Computed values

crystal; space group; theory; result
Ti4ZnGeN2; P-6m2, #187; r²SCAN; "per-atom electron population of the occupied Ti(3d) states 2.8; occupied Ti 3d band center relative to the Fermi level -2.63 eV; per-atom electron population of the occupied Zn(3d) states 9.9; occupied Zn 3d band center relative to the Fermi level -6.93 eV; per-atom electron population of the occupied Ge(4s) states 1.5; occupied Ge 4s band center relative to the Fermi level -9.10 eV"
Ni4ZnSb; C2/m, #12; r²SCAN; "per-atom electron population of the occupied Ni(3d) states 9.0; occupied Ni 3d band center relative to the Fermi level -1.77 eV; per-atom electron population of the occupied Zn(3d) states 10; occupied Zn 3d band center relative to the Fermi level -7.63 eV; per-atom electron population of the occupied Sb(5s) states 1.6; occupied Sb 5s band center relative to the Fermi level -11.23 eV"
C6H6Cl3N3O2; P21/c, #14; r2SCAN+rVV10; "per-atom electron population of the occupied C(2p) states 2.4; carbon 2p band centre (filled states only, valence band top at zero) -5.60 eV; per-atom electron population of the occupied H(1s) states 0.6; hydrogen 1s band centre (filled states only, valence band top at zero) -6.70 eV; per-atom electron population of the occupied O(2p) states 4.7; oxygen 2p band centre (filled states only, valence band top at zero) -2.74 eV"
LiTlThTe3; Cmcm, #63; r2SCAN+rVV10; "per-atom electron population of the occupied Tl(6s) states 1.9; thallium 6s band centre (filled states only, valence band top at zero) -4.55 eV; per-atom electron population of the occupied Tl(6p) states 1.0; per-atom electron population of the occupied Th(6d) states 2.4; per-atom electron population of the occupied Th(5f) states 0.6; thorium 5f band centre (filled states only, valence band top at zero) -0.97 eV"
C30H32N6NiO4P2S4; P-1, #2; r2SCAN+rVV10; "per-atom electron population of the occupied S(3p) states 4.6; sulfur 3p band centre (filled states only, valence band top at zero) -2.26 eV"
Mg2TaN3; Cmc21, #36; r²SCAN; "per-atom electron population of the occupied Ta(5d) states 2.8; tantalum 5d band centre (filled states only, valence band top at zero) -2.85 eV; per-atom electron population of the occupied N(2p) states 4.6; nitrogen 2p band centre (filled states only, valence band top at zero) -1.83 eV"
C7H5AgN4; P21/c, #14; r2SCAN+rVV10; "per-atom electron population of the occupied H(1s) states 0.7; hydrogen 1s band centre (filled states only, valence band top at zero) -5.70 eV"
V5FeIr4; P4/mmm; r²SCAN; "per-atom electron population of the occupied V(3d) states 3.9; occupied V 3d band center relative to the Fermi level -2.26 eV; per-atom electron population of the occupied Fe(3d) states 6.8; occupied Fe 3d band center relative to the Fermi level -2.65 eV; per-atom electron population of the occupied Ir(5d) states 7.9; occupied Ir 5d band center relative to the Fermi level -3.63 eV"